Simulation summary

We ran PBE0-D3(BJ)/SMD//B3LYP-D4 on the aqueous oxidation of the Si-Sb bond of SiH2(OH)-SbH2 (a cluster model of antimony-doped silicon) by H2O2 with NH3 (3 further explicit waters, etchant at 1 mol/L, its parts already together, multistep oxidation) (remark: this method missed its lab check; the change with temperature is unreliable) and found that its log10 of the Eyring rate constant per bond (s⁻¹) at 80 °C and 1 M preassociated etchant is 3.7.
We ran PBE0-D3(BJ)/SMD//B3LYP-D4 on the aqueous Ge(OH)3-OGe(OH)3 + H3PO4 reaction (Ge–O cleavage, GeO2 cluster model) (4 further explicit waters, etchant at 1 mol/L, associative path) (remark: this method missed its lab check; the change with temperature is unreliable) and found that its common logarithm of the transition-state theory (TST) rate per bond per second in 1 molar etchant at 80 °C is 6.6 and its common logarithm of the transition-state theory (TST) rate per bond per second in 1 molar etchant at 160 °C is 5.3.
When the aqueous cleavage of the Si-Br bond of Si(SiH3)3-Br (a cluster model of silicon after a halogen's etch) by water (2 further explicit waters, in pure water, associative path) is calculated with PBE0-D3(BJ)/SMD//B3LYP-D4 (remark: this method missed its lab check; the change with temperature is unreliable; rough, as its top isn't a saddle), the log10 of the Eyring rate constant per bond (s⁻¹) in pure water at 80 °C is 7.7 and the log10 of the Eyring rate constant per bond (s⁻¹) in pure water at 160 °C is 7.3.
We ran ωB97M-V/C-PCM//B3LYP-D4 on the Si–N scission of a water-solvated silicon nitride cluster (SiF3-NHSi(NH2)3) by HF in combination with the H3O⁺ cation (3 further explicit waters, etchant at 1 mol/L, its parts already together, associative path) (remark: this method missed its lab check; the change with temperature is unreliable; ωB97M-V's Si-N barriers are far below those from measured etch rates) and found that its log10 of the Eyring rate constant per bond (s⁻¹) at 80 °C and 1 M preassociated etchant is 6.0.
When the reaction in which aqueous acid, as H3O⁺, hydrolyzes the Zr–N bond of a ZrF3-NHZr(OH)3 cluster mimicking an oxidized zirconium nitride surface (3 further explicit waters, etchant at 1 mol/L, hydrolysis) is calculated with LC-ωPBE-D3(BJ)/SMD//B3LYP-D4 (remark: this method missed its lab check; the change with temperature is unreliable; the metal has fewer neighbors than in many solids, so may react far more easily than its film; the metal may hold too few waters; ωB97M-V's barriers on metals are below measured ones; forms with a further bridge, which can be much lower, were left out), the common logarithm of the transition-state theory (TST) rate per bond per second in 1 molar etchant at 80 °C is 2.8 and the common logarithm of the transition-state theory (TST) rate per bond per second in 1 molar etchant at 160 °C is 4.8.
When the aqueous cleavage of the Si-O bond of Si(OH)3-OGe(OH)3 (a cluster model of SiGe's oxide) by OH⁻ with N(CH3)4⁺ (3 further explicit waters, etchant at 1 mol/L, its parts already together, associative path) is calculated with ωB97M-V/C-PCM//B3LYP-D4 (remark: this method missed its lab check; the change with temperature is unreliable), the log10 of the Eyring rate constant per bond (s⁻¹) at 80 °C and 1 M preassociated etchant is 6.3.
When the reaction of F⁻ in water that breaks the Si-O bond of Si(OH)3-OSi(CH3)3 (cluster model of a silylated oxide or low-k film) (3 further explicit waters, etchant at 1 mol/L, associative path) is calculated with PBE0-D3(BJ)/SMD//B3LYP-D4 (remark: this method missed its lab check; the change with temperature is unreliable), the common logarithm of the transition-state theory (TST) rate per bond per second in 1 molar etchant at 80 °C is -0.3.
When the aqueous cleavage of the Si-O bond of SiH(SiH3)2-OH (a cluster model of silicon) by F⁻ (3 further explicit waters, etchant at 1 mol/L, associative path) is calculated with PBE0-D3(BJ)/SMD//B3LYP-D4 (remark: this method missed its lab check; the change with temperature is unreliable; rough, as its top isn't a saddle), the common logarithm of the transition-state theory (TST) rate per bond per second in 1 molar etchant at 80 °C is -2.0.
We ran LC-ωPBE-D3(BJ)/SMD//B3LYP-D4 on aqueous silicon–hydrogen bond oxidation in the Si(SiH3)(OH)2–H cluster model of Si with peracetic acid as the oxidizing agent (3 further explicit waters, etchant at 1 mol/L, multistep oxidation) (remark: this method missed its lab check; the change with temperature is unreliable) and found that its common logarithm of the transition-state theory (TST) rate per bond per second in 1 molar etchant at 80 °C is -6.1.
We ran r2SCAN-D4/SMD//B3LYP-D4 on the SiF3–AsH2 cluster model of As-doped silicon with its Si–As bond cleaved by HF2⁻ in aqueous solution (3 further explicit waters, etchant at 1 mol/L, associative path) (remark: this method missed its lab check; the change with temperature is unreliable; rough, as its top isn't a saddle) and found that its common logarithm of the transition-state theory (TST) rate per bond per second in 1 molar etchant at 80 °C is 7.1.
We ran ωB97M-V/C-PCM//B3LYP-D4 on OH⁻-mediated Ga–As bond scission in the GaAs model cluster Ga(OH)2(H2O)-AsH2 in water (1 further explicit water, etchant at 1 mol/L, hydrolysis) (remark: this method missed its lab check; the change with temperature is unreliable; the metal has fewer neighbors than in many solids, so may react far more easily than its film; the metal may hold too few waters; with so few waters the barrier may be far off; ωB97M-V's barriers on metals are below measured ones) and found that its common logarithm of the transition-state theory (TST) rate per bond per second in 1 molar etchant at 80 °C is 0.1.
We ran LC-ωPBE-D3(BJ)/SMD//B3LYP-D4 on Si–N bond cleavage by aqueous HF2⁻ in the silicon nitride cluster model Si(NH2)2(OH)-NHSiH3 (6 further explicit waters, etchant at 1 mol/L, associative path) (remark: this method missed its lab check; the change with temperature is unreliable; probably overstates the barrier, as another protonated group would leave first; a lower path may exist; ωB97M-V's Si-N barriers are far below those from measured etch rates) and found that its common logarithm of the transition-state theory (TST) rate per bond per second in 1 molar etchant at 80 °C is 3.5.